When Rh<sub>2</sub>CuAl<sub>8</sub> (C2/m) is calculated with r2SCAN+SOC, the density of electronic states g(E) within roughly 0.4 eV on either side of the Fermi level is 0.279 states/eV per atom.

When MgHg<sub>2</sub>Zn<sub>2</sub>Te<sub>5</sub> (R3m) is calculated with r²SCAN, the hole effective mass (harmonic mean over directions) is 0.154 m₀.

When In<sub>4</sub>AsSb<sub>3</sub>(0 1 0) (C2/m) (8.3 Å thick) is calculated with HSE, the density of electronic states g(E) within roughly 0.2 eV on either side of the Fermi level is 0.445 states/eV per atom.

We ran DFT-LDA on LaNi2SbC (Cmcm) (remark: doubtful: it includes the strain energy of another functional's geometry) and found that its enthalpy of formation is -0.34 eV per atom.

We ran r2SCAN+rVV10 on AlB<sub>2</sub>N<sub>2</sub>P (P3m1) and found that its enthalpy of formation is -0.58 eV per atom.

When SrPtZn (P4/nmm) is calculated with r2SCAN+SOC, the enthalpy of formation is -0.72 eV per atom.

When CaIn<sub>2</sub>Ir<sub>4</sub>Sn<sub>4</sub>(0 0 1) (I-42m) (14.5 Å thick) is calculated with optB88-vdW, the workfunction is 4.74 eV.

When Cl<sub>S</sub> (site 5 of 7) in TaW<sub>3</sub>S<sub>7</sub>Se (Pm) (1/28 substitution) is calculated with rVV10, the substitution energy is -0.23 eV.